gas-phase reaction Ni(CH2CHCH2)2 → Ni(CH2CHCH2) + CH2CHCH2 by r²SCAN+rVV10//PBE0-D3(BJ) (remark: not checked against measurements) → reaction enthalpy at 298 K 359.2 kJ/mol
hexafluoroacetylacetone (enol) adsorbed on AlN(0001), with NH2 on three in four of the top Al atoms and NH3 on the rest, molecularly adsorbed at 1.00 per nm² by RPBE-D3//r²SCAN+rVV10 (remark: not checked against measurements; the slab has an unscreened polarization field; at best metastable, as a reacted form is lower in r2SCAN+rVV10) → adsorption energy (negative if bound) -0.51 eV
hydroxylated α-Al₂O₃(0001) (15.3 nm⁻² bridging OH) with 15.3 nm⁻² of the OH exchanged for F, reaction OH(surface) + HF(g) → F(surface) + H2O(g), cell area 1.37 nm² by HSE06//r²SCAN+rVV10 (remark: not checked against measurements) → mean reaction energy (from zero up to this coverage) -0.49 eV, mean reaction energy (from 10.2 per nm² up to this coverage) -0.33 eV
fluorine-passivated β-Ga₂O₃(010) with 11.6 fluorine atoms per nm², ligand transfer F* + TiCl4 → Cl* + TiFCl3, which hands Cl to a top Ga atom (originally bonded to 3 F and 2 O), cell area 1.37 nm² by RPBE//r²SCAN+rVV10 (remark: r2SCAN+rVV10 missed its lab check on barriers; a higher saddle may lie on the way; a lower path may exist; the saddle may be that of another motion; the surface is metastable, as it has a lower form) → activation barrier (from the adsorbed state) 0.21 eV, transition-state energy (relative to the separated reactants) 0.27 eV, reverse barrier (from the adsorbed products) 0.42 eV, overall barrier (largest rise from any state to a later one, desorption included) 0.27 eV